* reaction Ru(EtCp)(dmpd)* → Ru(EtCp)* + dmpd* on Ru(0001) precovered with 5.0 H per nm², 1.59 nm² cell, dmpd: 2,4-dimethylpentadienyl: harmonic transition-state theory on RPBE//rev-vdW-DF2 (remark: the search may have missed a lower arrangement of the layer; DFT didn't follow the whole path; may be too fast, as any rise to the separated fragments isn't counted; the reactant is unbound in this method, so this means little) 200 °C forward rate constant, log10(k/s⁻¹) 1.0, 300 °C forward rate constant, log10(k/s⁻¹) 3.1, 400 °C forward rate constant, log10(k/s⁻¹) 4.6
* reaction SiH2Cl2(a) → SiHCl2(a) + H(a) on IrSi(011), Si termination, b < a < c axis convention: harmonic transition-state theory on rev-vdW-DF2 (remark: this method missed its lab check on barriers) 200 °C forward rate constant, log10(k/s⁻¹) 11.9, 300 °C forward rate constant, log10(k/s⁻¹) 12.0, 400 °C forward rate constant, log10(k/s⁻¹) 12.0, log10 of the backward rate constant in site⁻¹ s⁻¹ at 300 °C and unit coverages -1.7, reactive sticking coefficient at 300 °C (log10) -0.5
* decomposition of adsorbed Ir(CH3C(CH2)CH3)(CO)3 to adsorbed Ir(CO)3 and CH3C(CH2)CH3 species on the Al/Ir-terminated (110) surface of IrAl: harmonic transition-state theory on RPBE//rev-vdW-DF2 (remark: no saddle, and the path may rise further) 200 °C forward rate constant, log10(k/s⁻¹) 13.0, 300 °C forward rate constant, log10(k/s⁻¹) 13.1, 400 °C forward rate constant, log10(k/s⁻¹) 13.1, log10 of the backward rate constant in site⁻¹ s⁻¹ at 300 °C and unit coverages 7.4
* the reaction HCO* → CH* + O* on Si-terminated TaSi2(10-12): harmonic transition-state theory on rev-vdW-DF2 (remark: this method missed its lab check on barriers) 200 °C forward rate constant, log10(k/s⁻¹) 10.6, 300 °C forward rate constant, log10(k/s⁻¹) 11.1, 400 °C forward rate constant, log10(k/s⁻¹) 11.4
* elementary step cyclo[CH(SiH3)CHCHCHCH]* → C5H5* + SiH3* on hexagonal MoSi2(10-11) (Si termination): harmonic transition-state theory on rev-vdW-DF2 (remark: this method missed its lab check on barriers; the surface itself rearranges) 200 °C forward rate constant, log10(k/s⁻¹) -2.4, 300 °C forward rate constant, log10(k/s⁻¹) 0.2, 400 °C forward rate constant, log10(k/s⁻¹) 2.1, log10 of the backward rate constant in site⁻¹ s⁻¹ at 300 °C and unit coverages -2.6, reactive sticking coefficient at 300 °C (log10) -7.8
* dissociation of adsorbed Rh(cyclo[CH2CHCHCHCHCH]) into Rh* and cyclo[CH2CHCHCHCHCH]* on Rh(211): harmonic transition-state theory on optB88-vdW//rev-vdW-DF2 (remark: the same calculation in rev-vdW-DF2 missed its lab check on barriers) 200 °C forward rate constant, log10(k/s⁻¹) 6.7, 300 °C forward rate constant, log10(k/s⁻¹) 7.8, 400 °C forward rate constant, log10(k/s⁻¹) 8.5, log10 of the backward rate constant in site⁻¹ s⁻¹ at 300 °C and unit coverages 8.2
* loss of one H atom from adsorbed CH3CH2CH2CH to the Ir(211) surface, leaving CH3CH2CH2C* and H*: harmonic transition-state theory on rev-vdW-DF2 (remark: this method missed its lab check on barriers) 200 °C forward rate constant, log10(k/s⁻¹) 10.7, 300 °C forward rate constant, log10(k/s⁻¹) 11.2, 400 °C forward rate constant, log10(k/s⁻¹) 11.5, log10 of the backward rate constant in site⁻¹ s⁻¹ at 300 °C and unit coverages 5.7
* the reaction CH3CH2CH2CH3* → CH3CH2CH2CH2* + H* on Si-terminated CoSi2(111): harmonic transition-state theory on RPBE//rev-vdW-DF2 (remark: the reactant is unbound in this method, so this means little) 200 °C forward rate constant, log10(k/s⁻¹) -2.9, 300 °C forward rate constant, log10(k/s⁻¹) -0.3, 400 °C forward rate constant, log10(k/s⁻¹) 1.5
* loss of one H atom from adsorbed AlH(CH3)2Cl to the surface, forming Al(CH3)2Cl* and H*, on Al-terminated CuAl2(001) (θ phase): harmonic transition-state theory on rev-vdW-DF2 (remark: this method missed its lab check on barriers; an adsorbate has partly split) 200 °C forward rate constant, log10(k/s⁻¹) 8.7, 300 °C forward rate constant, log10(k/s⁻¹) 9.4, 400 °C forward rate constant, log10(k/s⁻¹) 10.0
* the reaction MoO2F2* → MoOF2* + O* on Mo(111): harmonic transition-state theory on r²SCAN+rVV10//rev-vdW-DF2 (remark: the same calculation in rev-vdW-DF2 missed its lab check on barriers) 200 °C forward rate constant, log10(k/s⁻¹) 4.9, 300 °C forward rate constant, log10(k/s⁻¹) 6.3, 400 °C forward rate constant, log10(k/s⁻¹) 7.4, log10 of the backward rate constant in site⁻¹ s⁻¹ at 300 °C and unit coverages 5.7, reactive sticking coefficient at 300 °C (log10) 0.0
* loss of one H atom from adsorbed CHC to the Ni(111) surface, leaving C2* and H*: harmonic transition-state theory on r²SCAN+rVV10//rev-vdW-DF2 (remark: the same calculation in rev-vdW-DF2 missed its lab check on barriers) 200 °C forward rate constant, log10(k/s⁻¹) 1.2, 300 °C forward rate constant, log10(k/s⁻¹) 3.3, 400 °C forward rate constant, log10(k/s⁻¹) 4.8, log10 of the backward rate constant in site⁻¹ s⁻¹ at 300 °C and unit coverages 6.3
* CH3NC(CH3)NCH2* -> CH2NC(CH3)NCH2* + H* on δ-Ni2Si(100) with Ni termination, in the b < a < c setting: harmonic transition-state theory on RPBE//rev-vdW-DF2 200 °C forward rate constant, log10(k/s⁻¹) -1.4, 300 °C forward rate constant, log10(k/s⁻¹) 0.9, 400 °C forward rate constant, log10(k/s⁻¹) 2.6, log10 of the backward rate constant in site⁻¹ s⁻¹ at 300 °C and unit coverages 8.5, reactive sticking coefficient at 300 °C (log10) -5.6
* elementary step AlHCl* + * → AlH* + Cl* on Al3Ta(110) with Al termination: harmonic transition-state theory on RPBE//rev-vdW-DF2 (remark: no saddle was found on the path) 200 °C forward rate constant, log10(k/s⁻¹) 8.0, 300 °C forward rate constant, log10(k/s⁻¹) 9.0, 400 °C forward rate constant, log10(k/s⁻¹) 9.7
* Ti(CH3)(NH2)Cl3* + H* → Ti(NH2)Cl3* + CH4* on TiN(100) (N/Ti termination): harmonic transition-state theory on rev-vdW-DF2 (remark: this method missed its lab check on barriers) log10 of the site-normalized forward rate constant in s⁻¹ at unit coverages, 200 °C 0.0, log10 of the site-normalized forward rate constant in s⁻¹ at unit coverages, 300 °C 2.1, log10 of the site-normalized forward rate constant in s⁻¹ at unit coverages, 400 °C 3.6, log10 of the backward rate constant in site⁻¹ s⁻¹ at 300 °C and unit coverages -11.2
* reaction CH3CCHCH(a) → CH2CCHCH(a) + H(a) on PtSi(011), Si termination, b < a < c axis convention: harmonic transition-state theory on RPBE//rev-vdW-DF2 200 °C forward rate constant, log10(k/s⁻¹) 0.4, 300 °C forward rate constant, log10(k/s⁻¹) 2.5, 400 °C forward rate constant, log10(k/s⁻¹) 4.0, log10 of the backward rate constant in site⁻¹ s⁻¹ at 300 °C and unit coverages -0.4
* the reaction Ru(PF3)2* → Ru(PF3)* + PF3* on Al-terminated RuAl(100): harmonic transition-state theory on optB88-vdW//rev-vdW-DF2 (remark: the same calculation in rev-vdW-DF2 missed its lab check on barriers) 200 °C forward rate constant, log10(k/s⁻¹) -5.7, 300 °C forward rate constant, log10(k/s⁻¹) -2.2, 400 °C forward rate constant, log10(k/s⁻¹) 0.2